{"formula": "SiO2 on Si(001) (model 3)", "case": "Si dangling bond (backed by three Si, a centre of the Pb family) near the interface, 0.9 Å into the Si from interface 1, total charge 0, reaction: Si-H + NH3 → Si-NH2 + H2", "xc": "HISS", "remark": "one path at one site in one model; not checked against measurements", "forward energy barrier [eV]": 1.45, "activation energy for the reverse reaction, Ea,r [eV]": 1.23, "reaction energy, ΔE [eV]": 0.22}